First-principles data

- an extra C atom in amorphous W4N, in one cell, at the highest saddle of the easiest endless path, with nearby atoms W 2.01, W 2.07, W 2.24, W 2.24, W 2.54 Å away: r2SCAN (remark: a learned potential made the glass) imaginary vibrational frequency of C in the fixed host (lowest of three modes) 263 cm⁻¹, vibrational frequency of C in the fixed host (middle of three modes) 589 cm⁻¹, vibrational frequency of C in the fixed host (highest of three modes) 685 cm⁻¹